* Ba2Ca2Ag3AuBi4 (Cm, monoclinic): HSE06 (remark: doubtful: it includes the strain energy of another functional's geometry) E_f -0.74 eV/atom
* Fe2Al (I4/mcm, tetragonal): SevenNet-l3i5 (machine-learned potential) cell volume per atom 13.2 Å³ per atom
* GeSi4 (Imm2): HSE06 calculated band gap 1.01 eV [measured: Si0.8Ge0.2 (alloy, amorphous): optical gap 1.62 eV (film, hydrogenated (a-Si1-xGex:H), glow discharge)]
* δ-AuSn, +1% uniaxial deformation along [11-20], cell otherwise fixed: LDA (VWN) mean density of states in a window of roughly ±0.2 eV centred on E_F 0.331 states/eV per atom, average Fermi velocity 11.32 10⁵ m/s
* monoclinic As2Se3, under biaxial strain of +2.25% in the (010) plane: r²SCAN+D3(BJ) (remark: without LO-TO splitting) highest Γ-point phonon frequency 282 1/cm
* BeCdZn2S4 (Amm2, orthorhombic): PBEsol bulk modulus K 74 GPa
* Ni6In5Sn (R32), +0.75% shear strain between [0001] and [1-100]: PBEsol calculated band gap 0.00 eV
* ilmenite-type CaSnO3, under biaxial strain of +2% in the (0001) plane: r²SCAN (remark: without LO-TO splitting) highest Γ-point phonon frequency 603 1/cm
* Y2CF2 (P-3m1, trigonal): PBEsol E_f -2.47 eV/atom
* Ga7N2P2As3 (R3m, rhombohedral), under biaxial strain of +1.5% in the (0001) plane: PET-OMat-S (machine-learned potential) cell volume per atom 19.8 Å³ per atom
* Ga3Al2P2Sb3 (R3m, rhombohedral): HSE06 wavenumber of the lowest-lying optical phonon at the Brillouin zone centre (negative if imaginary) 38.78 1/cm
* MgSc2CSn (P4/mmm, tetragonal): PBEsol (remark: doubtful) room-temperature resistivity 25.3 μΩ·cm
* SrAg2GaSn (Imm2, orthorhombic): BEEF-vdW mean density of states in a window of roughly ±0.2 eV centred on E_F 0.500 states/eV per atom
* MgSn5 (P-6m2, hexagonal): r²SCAN+rVV10 mean density of states in a window of roughly ±0.2 eV centred on E_F 0.477 states/eV per atom
* InAl2 (C2/m, monoclinic): vdW-DF-cx mean density of states in a window of roughly ±0.2 eV centred on E_F 0.445 states/eV per atom, average Fermi velocity 11.38 10⁵ m/s
* BaNi2P2 (I4/mmm, tetragonal), under biaxial strain of +1.2% in the (001) plane: PBEsol mean density of states in a window of roughly ±0.2 eV centred on E_F 0.717 states/eV per atom, total energy per atom referenced to zero strain 1.200 meV/atom, mean in-plane normal stress in the tension-positive convention 1.168 GPa
* ordered Cs1.25Rb0.75Te (Pm, monoclinic): WC calculated band gap 1.72 eV
* Tl3NbO4 (Imm2, orthorhombic), under 6 GPa: optB88-vdW calculated band gap 2.01 eV
* Al3GaP2AsSb (Pmm2, orthorhombic): SCAN (remark: doubtful) hole conductivity effective mass (directional harmonic mean) 0.367 mₑ
* VNbRh6 (P4/mmm, tetragonal): PBEsol room-temperature resistivity 9.9 μΩ·cm
* Fr2K6Te3Se (Fmm2, orthorhombic): PBEsol CBM effective mass 0.29 mₑ
* Nb4InB2P (P-6m2): BEEF-vdW cell volume per atom 15.5 Å³ per atom
* Cu2HfSe3 (C2/m): HISS+SOC calculated direct gap E_g,dir 1.762 eV
* Ti2HfSn (Cmcm, orthorhombic), same cell size and shape as Ti2TaSn: r²SCAN mean density of states in a window of roughly ±0.2 eV centred on E_F 0.582 states/eV per atom